r²SCAN+rVV10 predicts that an M-phase (P21/c) HfO2 (001) film with 6 layers of metal ions and vacuum on both sides (1 O replaced by NH on each surface per 26 Å² cell) (remark: not checked against measurements) has an effective coordination number in cation layer 1 from the surface, averaged over both faces of 5.0, an effective coordination number in cation layer 2 from the surface, averaged over both faces of 6.4 and an effective coordination number in cation layer 3 from the surface, averaged over both faces of 6.6. r²SCAN+rVV10 gives a slab model of the orthorhombic Pca21 Hf0.5Zr0.5O2 (011) surface (free-standing, 8 cation layers) (polar axis [001], Hf planes alternating with Zr planes, adsorbed Cl⁻ (positive face) and H⁺ (negative face), each at a coverage of 1 per 37 Å²) (remark: not checked against measurements) a cation layer 1 effective coordination number (layers numbered from the +P face) of 5.5, a cation layer 2 effective coordination number (layers numbered from the +P face) of 6.5, a cation layer 3 effective coordination number (layers numbered from the +P face) of 6.8, a cation layer 4 effective coordination number (layers numbered from the +P face) of 6.7, a cation layer 5 effective coordination number (layers numbered from the +P face) of 6.7 and a cation layer 6 effective coordination number (layers numbered from the +P face) of 6.7. r²SCAN+rVV10 gives an unsupported 5-cation-layer ZrO2 (101) slab cleaved from the tetragonal P42/nmc phase (top and bottom surfaces each with 3 H2O added per 45 Å², Miller indices of the 3.6 × 3.6 × 5.2 Å cell) (remark: not checked against measurements) an effective coordination number in cation layer 1 from the surface, averaged over both faces of 5.9, an effective coordination number in cation layer 2 from the surface, averaged over both faces of 6.3 and an effective coordination number in cation layer 3 from the surface, averaged over both faces of 6.5.